Calculated properties

formula, symmetry, case, method, result
Cs3Al2Sb3, #11, H_i defect, DD-RSH-CAM, (1+/1−) thermodynamic transition level above the valence band edge 0.87 eV; (1+/1−) thermodynamic transition level below the conduction band edge 0.59 eV
AgGeSiP3, #8, P_Ge defect, DFT-HSE06, (0/1−) thermodynamic transition level above the valence band edge 0.06 eV; (0/1−) thermodynamic transition level below the conduction band edge 0.26 eV